Calculated properties

The Pt_{Cd} defect in zinc-blende cadmium telluride (sublattice concentration 1/16) was studied in PET-OMat-S+D3(BJ) (machine-learned potential), where its energy of substitution equals 1.79 eV.

Within AM05, the Co_{Pt} defect (site 2 of 3) in rhombohedral La3Pt4 in R-3 (sublattice concentration 1/16) (remark: doubtful: it includes the strain energy of another functional's geometry) is found to have an energy of substitution of 2.19 eV.

Pd substituting for V in VCo3 in Pm-3m (1 in 8) was studied in optB86b-vdW (remark: doubtful: it includes the strain energy of another functional's geometry), where its energy of substitution equals 2.46 eV.

Within DFT-PBEsol, the Pd_{Al} defect in tetragonal Pt3Al in I4/mcm (sublattice concentration 1/8) is found to have an energy of substitution of 3.34 eV.

Li substituting for W in 2H-WSe2 in P63/mmc (1 in 18) was studied in DFT (LDA) (remark: doubtful: it includes the strain energy of another functional's geometry), where its energy of substitution equals 2.93 eV.

Within r2SCAN+D3(BJ), the La_{Mg} defect in tetragonal Mg2CdZn2O5 in I-4m2 (sublattice concentration 1/10) (remark: doubtful: it includes the strain energy of another functional's geometry) is found to have an energy of substitution of -0.66 eV.

Within DFT-PBEsol, the Pt_{Mg} defect (6-fold site) in tetragonal magnesium orthotitanate (sublattice concentration 1/8) is found to have an energy of substitution of 6.72 eV.

The Be_{Cu} defect (site 1 of 2) in famatinite-type Cu3AsSe4 (sublattice concentration 1/12) was studied in DFT-HSE06 (remark: doubtful: it includes the strain energy of another functional's geometry), where its energy of substitution equals -0.44 eV.

Within r2SCAN+D3(BJ)-ATM, P substituting for Zn (site 1 of 2) in Zn3V2O8 in Cmce (1 in 6) is found to have an energy of substitution of 2.61 eV.

Sc substituting for Ti in TiRhCu4 in F-43m (1 in 4) was studied in r2SCAN+SOC, where its energy of substitution equals -0.53 eV.

Within SOGGA11, Pd substituting for Pt (4-fold site) in Sr2Pt3AgSn4 in P-4m2 (1 in 12) (remark: doubtful: it includes the strain energy of another functional's geometry) is found to have an energy of substitution of -0.02 eV.

The Se_{As} defect in monoclinic In6P5As in Pm (sublattice concentration 1/4) was studied in r2SCAN+SOC (remark: doubtful: it includes the strain energy of another functional's geometry), where its energy of substitution equals 0.12 eV.

The Pb_{In} defect (next to 3 As and 1 Sb) in rhombohedral In3GaAsSb3 in R3m (sublattice concentration 1/12) was studied in DFT (LDA) (remark: doubtful: it includes the strain energy of another functional's geometry), where its energy of substitution equals 0.82 eV.

Within BEEF-vdW, the P_{S} defect in orthorhombic LuSBr in Pmmn (sublattice concentration 1/8) (remark: doubtful: it includes the strain energy of another functional's geometry) is found to have an energy of substitution of 3.25 eV.

Within DFT-HSE06, the Ca_{La} defect (17-fold site) in monoclinic La3Ru2Zn9 in C2/m (sublattice concentration 1/6) is found to have an energy of substitution of 0.72 eV.

Within DFT-r2SCAN, the As_{Rh} defect in hexagonal WRh3 in P63/mmc (sublattice concentration 1/18) is found to have an energy of substitution of 1.34 eV.

The Y_{Sr} defect in tetragonal Sr2Pd4In3Ga in P-4m2 (sublattice concentration 1/8) was studied in PET-MAD-S 1.6 (machine-learned potential), where its energy of substitution equals 0.20 eV.

Within mBEEF, Zn substituting for Al in Ir7Al in Fm-3m (1 in 4) (remark: doubtful: it includes the strain energy of another functional's geometry) is found to have an energy of substitution of 1.91 eV.

The Pb_{Sr} defect in orthorhombic Sr2CuO3 (distrontium cuprate) in Immm (sublattice concentration 1/10) was studied in DFT-PBEsol, where its energy of substitution equals 3.85 eV.

Within MACE-MPA-0 (machine-learned potential), the Zr_{Ta} defect (next to 3 Nb and 5 W) in trigonal Ta3NbW8 in P3m1 (sublattice concentration 1/12) is found to have an energy of substitution of 0.74 eV.

Hf substituting for Y in Y2RuNi in P4/mmm (1 in 16) was studied in DFT-r2SCAN, where its energy of substitution equals -0.44 eV.

Within DFT-HSE06, In substituting for Hg in HgZnO2 in I-42d (1 in 8) (remark: doubtful: it includes the strain energy of another functional's geometry) is found to have an energy of substitution of -3.16 eV.

Within DFT-PBEsol, Al substituting for In (next to 6 Au and 4 Cu) in Au3CuIn2 in P4mm (1 in 8) is found to have an energy of substitution of -0.59 eV.

S substituting for Se (site 2 of 3) in HgZn2Se3 in Cc (1 in 18) was studied in MACE-MPA-0 (machine-learned potential), where its energy of substitution equals 0.00 eV.